According to SevenNet-l3i5+D3(BJ) (machine-learned potential), tetragonal Sr₂SF₂ (No. 139) has an average volume per atom of 19.4 Å^3/atom.

At the PET-OMat-S (machine-learned potential) level, tetragonal Zr₂Si (No. 140) ((001)-plane biaxial strain: -1.6%) shows an energy difference ΔE with respect to the unstrained lattice of 7.254 meV/atom and a ⟨σ∥⟩ (tension positive) of -3.826 GPa.

At the mBJ level, hexagonal LiBa₂AgSb₂ (No. 187) shows a calculated energy band gap of 0.71 eV.

According to PET-MAD-S 1.6 (machine-learned potential), orthorhombic ScAl₃N₄ (No. 38) (under 10 GPa pressure) has an average volume per atom of 10.9 Å^3/atom.

According to SOGGA, monoclinic Ca₄Pd₄ZnHg (No. 12) has an electronic DOS in a window of about ±0.2 eV centered on the Fermi energy of 0.415 states/eV per atom.

At the PBEsol level, Ca2Al3GaTe8 (Pm) shows a hole effective mass mh* harmonically averaged over directions of 0.427 m_0, a G_Hill of 16.88 GPa, a VRH Young's modulus of 42.58 GPa, a highest Γ-point phonon frequency of the simulation cell of 347.7 cm-1, an enthalpy of mixing ΔH_mix from the Cccm end members CaAl₂Te₄ and CaGa₂Te₄ of 0.402 meV/atom and a Poisson's ratio from the Hill-averaged bulk and shear moduli of 0.262.

According to WC, Cu2GaBSe4 (I-4) has a calculated smallest valence-to-conduction band gap at the same k-point of 0.861 eV.

At the r²SCAN level, orthorhombic InGa₂As₃ (No. 21) shows a lowest zone-center optical phonon frequency (negative if imaginary) of 60.93 cm-1, an average lattice thermal conductivity at 300 K of 18.41 W/m-K and a κl,avg (300 K, no isotope scattering) of 18.53 W/m-K.

At the PET-OMAD-S+D3(BJ) (machine-learned potential) level, KLiBe2Sb2 (P-3m1) (remark: without LO-TO splitting) shows a top zone-centre optical mode of 478 cm-1.

At the r2SCAN+SOC level, orthorhombic MnPd₅ (No. 65) shows an electronic DOS in a window of about ±0.2 eV centered on the Fermi energy of 0.772 states/eV per atom, a highest spin moment of any atom of 4.150 μ_B and a largest magnitude of the atomic orbital moment μL of 0.023 μ_B.

According to HISS, Ga2B2P3Sb (R3m) has a calculated smallest valence-to-conduction band gap at the same k-point of 1.636 eV.

At the PBEsol level, RuAl4 (P-6m2) shows an electronic DOS in a window of about ±0.2 eV centered on the Fermi energy of 0.455 states/eV per atom.